DFT results

| crystal | symmetry | system | functional | remark | result |
|---|---|---|---|---|---|
| (Te_S–V_S) pair, both in one S plane, in free-standing trigonal-prismatic (2H) monolayer MoS2 | - | - | HSE06 | such values missed their lab check | (0/+) CTL above the VBM -0.19 eV; (0/+) CTL below the CBM 2.41 eV; (+1/0) transition level referenced to vacuum -6.56 eV; (-/0) CTL above the VBM 1.73 eV; (-/0) CTL below the CBM 0.49 eV; (0/-1) transition level referenced to vacuum -4.65 eV |
| zinc-blende AsGa | F-43m | Si_As-Vac_Ga, net spin 1 μB at charge -1 and 0 μB at charge -2 | HSE06 + one-dimensional multiphonon theory | one charge is never the lowest (negative U); from an extrapolated curve; other routes probably dominate; such values missed their lab check badly, and real capture can be far faster | hole trapping cross-section at 300 K, direct multiphonon mechanism, trap charge -2 before capture 3.5e-17 cm²; hole trapping cross-section at 150 K, direct multiphonon mechanism, trap charge -2 before capture 1.2e-18 cm²; hole trapping cross-section at 450 K, direct multiphonon mechanism, trap charge -2 before capture 3.4e-16 cm²; direct multiphonon rate coefficient for hole capture at T = 300 K into the defect with initial charge q = -2 5.4e-10 cm³/s; activation energy of the hole capture cross section near 300 K for charge state -2 0.15 eV |
| aminated m-HfO2(001) with 3.8 bridging NH2/nm² and 3.8 bridging OH/nm² | - | F atom (bonded to 2 Hf of the surface) of reacted hexafluorobutadiene (split into C4F5 (on O) and F (on Hf)), coverage 0.95 per nm² | HSE06 ΔSCF on r2SCAN+rVV10 geometries | its lab check passed, but had no case like this; the surface is metastable, as it has a lower form; other products may be lower | F 1s BE (vs. E_vac of the adsorbate-free surface, one-point calibration to experiment) 689.39 eV |
| amorphous indium gallium oxide with an atomic In:Ga ratio of 1:5 | - | O atom (bonded to 1 In and 2 Ga; 3.41 Å from the defect) at an O vacancy (charge 0; the missing O was bonded to 1 In and 2 Ga; nearest metals Ga at 1.5 Å, Ga at 1.7 Å, In at 2.2 Å, Ga at 3.5 Å and Ga at 3.6 Å) | LAK on r2SCAN geometries | such values missed their lab check; a learned potential made the glass | ¹⁷O QCC (C_Q) 4.08 MHz |
| beta-N4Si3 | - | Fe_i, in its lowest form at each charge | HSE06 | not checked against measurements | (+/2+) CTL above the VBM 1.45 eV; linear pressure coefficient of ε(+2/+1) − E_VBM -2 meV/GPa; pressure coefficient of E_C − ε(+2/+1) 16 meV/GPa |
| CHCCCH/Ir(100) | - | - | r2SCAN+rVV10//rev-vdW-DF2 | the same calculation in rev-vdW-DF2 missed its lab check | adsorbate binding energy (negative = attractive) -5.70 eV; E_f (vs. CH4(g), H2(g)) 4.03 eV |
| initially clean W(110) with 10.6 Cl atoms added per nm² | - | recoil ejection of WCl from the surface, kick along the outward normal to the group WCl as a whole, which has 10 W-W bonds to the surface and whose W lies 2.38 Å below the highest atom, 0.85 nm² cell at 0 K, one trajectory after a recoil of 10.86 eV | r2SCAN molecular dynamics | - | WCl displacement along the outward normal at t = 16.95 fs 0.510 angstrom; WCl displacement along the outward normal at t = 35.48 fs 1.04 angstrom; WCl displacement along the outward normal at t = 55.93 fs 1.56 angstrom; WCl displacement along the outward normal at t = 77.99 fs 2.03 angstrom; WCl displacement along the outward normal at t = 106 fs 2.52 angstrom; WCl displacement along the outward normal at t = 141.72 fs 3.03 angstrom |
| Ga on In's site beside a vacancy of Se in free-standing monolayer InSe | - | - | HSE06 | not checked against measurements | formation energy when neutral (from solid Ga, solid In and solid Se) 2.66 eV |
| O-deficient site (V_O) with added H close to the a-HfO2/a-SiO2 interface | - | 2.7 Å into the amorphous HfO2 from interface 1 | r2SCAN | one site in one model; includes a wider rearrangement of the stack; not checked against measurements | H binding energy relative to interstitial H 3.8 Å into a-HfO2, positive if bound, E_F at the CBM of a-HfO2 0.58 eV |
| cuprite Cu2O | - | H_i, charge +1, Cs symmetry, local vibrational mode: the 6th highest of 6 found about its light atoms, mostly of atoms other than the defect's H, in a phonon gap | r2SCAN | its lab check passed, but had no case like this; the structure may be metastable in r2SCAN | harmonic frequency shift on replacing the defect's hydrogen with deuterium -7.4 cm^-1; H/D wavenumber ratio in the harmonic approximation on deuteration of the defect 1.018; harmonic isotopic shift on replacing ¹⁶O with ¹⁸O at a site 0.98 Å from the defect's H -12.6 cm^-1 |
| 4H-CSi | P6_3mc | Mg_Si-Si_C, on the quasi-cubic site of C and the quasi-cubic site of Si, net spin 1 μB at charge -1 and 0 μB at charge -2 | HISS | the pair isn't bound at some charges | generalized coordinate change ΔQ, charge states -1/-2 0.82 amu^½ Å; maximum atomic displacement between charge states -1 and -2 0.06 angstrom |
| zinc-blende InP | - | Ga_i, in the lowest form on its migration path | HSE06 | the same calculation in r2SCAN missed its lab check | Ω_rel for q = +3 with E_F at the valence-band maximum 26.1 Å3; relaxation volume at charge +3, Fermi level at the bottom of the conduction band 68.6 Å3 |
| reaction Rh(Me-amd)(CO)2* → Rh(CO)2* + Me-amd* on Rh(111) precovered with 10.2 H per nm² | - | 1.57 nm² cell, Me-amd: N,N'-dimethylacetamidinate | RPBE//rev-vdW-DF2 | the barrier may be far too high, as the path may not begin at the reactant's lowest pose; DFT didn't follow the whole path | apparent activation barrier, referenced to the gas-phase reactant -0.11 eV; transition-state energy relative to that on the clean surface, both referenced to the gas phase 0.48 eV |
| Si2Ti | Fddd | isolated 0.62 nm thick (010) slab, with a the shortest axis and c the longest, 9 atomic layers, both faces Si-terminated and cut 0.72 Å above the next Ti layer, with 4.9 N atoms/nm² adsorbed in an ordered layer on the top face, 300 K, current along [100] | RPBE on rescaled r2SCAN geometries | not checked against measurements; partly reconstructed from the ideal cut | width-normalized ballistic conductance 2.38 G₀/nm; area-specific ballistic conductance G_bal/A 0.296 ×10¹⁵ S/m²; (G_bal/A)/(G_bal/A)_bulk 0.448; conductivity relative to bulk at the same constant relaxation time 0.210; fraction of the adsorbate-free film's ballistic conductance along the same lattice direction 0.599 |
| adsorbate-free Mo(110) | - | band of the C-C stretch of CH bonded to two C and Mo (mixed with the bend of CH bonded to two C and two Mo; the highest in wavenumber of 3 such; 2 modes per cell) at the reacting site after the step aniline → NHPh* + H* (aniline dissociates at a bond to H), 1.1 nm² cell | r2SCAN+rVV10 | not checked against measurements; the product may have lower forms | infrared intensity per cell for polarization perpendicular to the surface 1.6 km/mol |
| amorphous indium gallium oxide with an atomic In:Ga ratio of 2:1 | - | O atom (bonded to 1 In and 2 Ga; 2.95 Å from the defect) at interstitial H (charge +1; as a hydroxyl; nearest metals Ga at 2.2 Å, Ga at 2.5 Å, In at 2.7 Å, In at 2.8 Å and Ga at 2.8 Å) | r2SCAN | such values missed their lab check; a learned potential made the glass | ¹⁷O QCC (C_Q) 6.25 MHz; asymmetry parameter of the nuclear quadrupole interaction 0.18 |
| Si-I | - | S_Si-S_Si, charge +1, spin 1/2, about D3d symmetry, nucleus: Si with 4 Si at 2.35 to 2.36 Å, 4.47 Å from the atom with the most spin, mean of 6 alike | HSE06 | probably depends on the cell's size; sensitive to the k-mesh; rough, as it's sensitive to the k-mesh; the isotropic part lacks core polarization | ²⁹Si principal hyperfine coupling constant (smallest in magnitude) -9.10 MHz; ²⁹Si hyperfine parameter A_2 (principal values ordered by magnitude) -9.23 MHz; silicon-29 hyperfine interaction along the principal axis of strongest coupling -9.27 MHz |
| HfO4Zr | Pc | La_Zr-H_i, polar orthorhombic phase, Hf and Zr in alternate (001) planes, charge +1, spin 1/2, about C1 symmetry, nucleus: H with 1 O at 0.97 Å, 1 Hf at 2.40 Å, 1 Zr at 2.48 Å and 1 La at 2.92 Å, part of the defect, 5.01 Å from the atom with the most spin | r2SCAN on HSE06 geometries | a lower, rearranged state exists | ¹H isotropic hyperfine coupling constant 0.01 MHz; ¹H dipolar hyperfine coupling T (A∥ = a_iso + 2T) 0.49 MHz; net spin within the atom's Voronoi cell 0.000 electrons |
| SiH2Cl adsorbate on Ni/Si-terminated NiSi(111) with a preadsorbed dmap density of 1.9 nm⁻² | - | 1.54 nm² cell, dmap: 1-dimethylamino-2-propoxide | optB88-vdW//rev-vdW-DF2 | the same calculation in rev-vdW-DF2 missed its lab check on clean surfaces; the layer has a lower arrangement that the search missed; the clean surface's cell may differ in width | ΔE_ads relative to the clean surface (positive = weaker adsorption) 0.02 eV |
| clean AlN(10-10) slab | - | N atom (bonded to 2 C and Hf, and to Al of the surface; one of 3 alike) of intact adsorbed Hf(NMe2)4, coverage 0.59 per nm² | r2SCAN on r2SCAN+rVV10 geometries | partly dissociated, with a bond stretched by over 18% | Bader atomic charge q(N) in the electronic ground state -1.42 e; Bader charge on core-ionised N, counting the hole's positive charge -1.29 e; gain in QTAIM electron population of the adsorbate due to the core hole (exaggerates the charge transfer) 0.19; max–min spread in initial-state N 1s chemical shifts among like atoms 0.26 eV |
| adsorbate-free Pd(111) | - | N atom (bonded to 2 C and Si, and to Pd of the surface; one of 2 alike) of intact adsorbed SiMe2(NMe2)2, coverage 0.95 per nm² | r2SCAN ΔSCF on r2SCAN+rVV10 geometries | not checked against measurements | vacuum-referenced N 1s binding-energy shift (work function of the adsorbate-free surface added) vs. gas-phase SiMe2(NMe2)2 (N bonded to 2 C and Si) 0.76 eV; initial-state part of the N 1s shift (relative to N bonded to 2 C and Si in gaseous SiMe2(NMe2)2, after adding the adsorbate-free surface's work function) 3.33 eV; final-state (screening) part of the N 1s shift (relative to N bonded to 2 C and Si in gaseous SiMe2(NMe2)2, after adding the adsorbate-free surface's work function) -2.57 eV |
| pristine (10-10)-oriented slab of wurtzite-phase ZnO | - | surface Zn atom (bonded to H and 3 O; 0.1 Å above the adsorbate-free surface's top heavy atom) beside reacted Si2H6 (split into H4Si2 (on O and Zn) and 2 × H (on Zn)), coverage 0.75 per nm² | r2SCAN+rVV10 | other products may be lower | bond length d(Zn-H) 1.66 angstrom; minimum Zn–O bond length 1.94 angstrom; maximum bond distance r_max(Zn–O) 2.15 angstrom |
| amorphous In-Ga-Zn-O (In:Ga:Zn = 1:3:2) | - | O atom (bonded to 1 In and 2 Zn; 2.85 Å from the defect) at an O vacancy (charge 0; the missing O was bonded to 2 In, 1 Ga and 1 Zn; nearest metals In at 1.8 Å, Zn at 1.9 Å, In at 2.3 Å, Zn at 3.2 Å and Ga at 3.2 Å) | LAK on r2SCAN geometries | such values missed their lab check; a learned potential made the glass; includes a lasting rearrangement of the glass | ¹⁷O QCC (C_Q) 3.77 MHz |
| the gas-phase protolysis Nb(N(CH3)2)5 + N2H4 → Nb(N(CH3)2)4(NH2NH) + HN(CH3)2 | - | - | ωB97M-V//ωB97X-D3(BJ) | this method missed its lab check on transition metals' reaction enthalpies | H(products) − H(reactants) at 298 K -20.2 kJ/mol; ΔG of reaction at 100 °C and 1 bar -24.4 kJ/mol; ΔG of reaction at 200 °C and 1 bar -25.2 kJ/mol; ΔG of reaction at 300 °C and 1 bar -25.9 kJ/mol; ΔG of reaction at 400 °C and 1 bar -26.6 kJ/mol |